Within HISS+SOC, the (010) surface of PtBi2 (Pnnm) (10.2 Å film) is found to have an electronic density of states near the Fermi level (within about 0.2 eV) of 0.388 states/eV per atom. Within rMS-RPBEl, the (1 1 0) surface plane of FeNiCu2 (P4mm, tetragonal) (film thickness 7.1 Å) is found to have an electronic density of states near the Fermi level (within about 0.2 eV) of 0.669 states/eV per atom, a spin polarisation near the Fermi level of -54.37 % and a largest on-site spin moment of 3.089 μB. Within HSE06, the (1 1 0) surface plane of ordered Ba0.5Sr0.5 (Fd-3m, cubic) (film thickness 10.1 Å) (remark: doubtful) is found to have an electronic density of states near the Fermi level (within about 0.2 eV) of 0.983 states/eV per atom. ε1-Cu3Ge was studied in PBEsol, where its electronic density of states near the Fermi level (within about 0.2 eV) equals 0.277 states/eV per atom.